Simulation summary

crystal & symmetry & case & lab value & method & remark & surface formation energy [J/m2] \\
\hline
NbTaCN(11-20) surface & P3m1 & 4.5 Å slab & - & LDA & doubtful: it includes the strain energy of another functional's geometry & 3.52 \\
strontium iron arsenide(101) surface & I4/mmm & 11.3 Å slab & - & SevenNet-0 (machine-learned potential) & - & 0.87 \\
CaHfSi2 & Amm2 & (010) surface, 6.0 Å film & - & MACE-MPA-0 (machine-learned potential) & - & 1.36 \\
alpha-titanium(11-20) surface & - & 4.3 Å slab & Ti (P63/mmc): mean surface energy = 1.7 J/m² & MACE-MPA-0 (machine-learned potential) & - & 1.77 \\
ordered In0.4Al0.6Sb(11-20) surface & R3m & 6.7 Å slab & - & LDA & doubtful: it includes the strain energy of another functional's geometry & 0.64 \\
Ti2N2O(010) surface & Cmc2_1 & 6.0 Å slab & - & MACE-MPA-0 (machine-learned potential) & - & 1.24 \\
MnP-type PdSi & Pnma & (001) surface, 15.4 Å film & - & PBEsol & doubtful: it includes the strain energy of another functional's geometry & 1.79 \\
Sn3SeTe2(10-10) surface & P-3m1 & 11.3 Å slab & - & PBEsol & - & 0.41 \\
Ca4Sb2Se(11-20) surface & P-6m2 & 12.4 Å slab & - & PBEsol & - & 0.57 \\
MoWN(110) surface & I4_1md & 7.5 Å slab & - & WC & doubtful: it includes the strain energy of another functional's geometry & 2.99 \\
SnTiO4(100) surface & I-4m2 & 5.8 Å slab & - & rigid-ion Morse (force field) & - & 1.58 \\
CoRuV2Si2(100) surface & Pmn2_1 & 5.5 Å slab & - & MACE-MPA-0 (machine-learned potential) & - & 2.47 \\